DFT results

Mn2NiZnN [P4/mmm, no. 123] by DFT (r2SCAN) -> NN Ni–N separation 1.91 Å, NN Mn–N separation 1.95 Å, NN Mn–Zn separation 2.73 Å
CH6CaN2O10Re2 [P-1, no. 2] by r²SCAN+SOC -> SOC-induced valence-band spin splitting 0.00 meV, α (VB spin splitting) 0.00 eV Å, spin splitting Δ_CB 0.00 meV, linear spin-splitting coefficient of the conduction band 0.00 eV Å
NaGeTeO5 [C2/c, no. 15] by DFT (r2SCAN) -> ħω_p 1.43 eV, rms Fermi velocity ⟨v_F²⟩^(1/2) 3.90 ×10⁵ m/s, ρ·λ 99.6 ×10⁻¹⁶ Ω m², minimum plasma energy ħω_p 0.63 eV, largest principal plasma frequency 2.24 eV, product of bulk resistivity and mean free path (ρ_0λ) along the optimal axis 43.8 ×10⁻¹⁶ Ω m²
CsSeCN [Pnma, no. 62] by r²SCAN+rVV10 -> shear modulus of elasticity 6.7 GPa, Young's modulus E 17.6 GPa, transverse contraction ratio 0.32, mass per unit volume 3.66 g/cm3, modulus of hydrostatic compression 16.0 GPa, elastic anisotropy index Aᵁ 1.1